DFT results

## 180° wall with an (010) wall plane in the polar o-phase (Pca2_1) of Zr0.982Si0.018O2, tetragonal distortion pattern reversed across the wall, polar layers aligned, Pbca-like at the wall, single random configuration of 168 sites
r2SCAN+rVV10 results
mean Zr bond length inside a domain: 2.160 angstrom
mean Si bond length inside a domain: 1.792 angstrom
lav(Zr), domain wall: 2.160 angstrom